Calculated properties

* RuNiCu [Fmm2]: PET-OMat-S (machine-learned potential) average volume per atom 12.5 Å³ per atom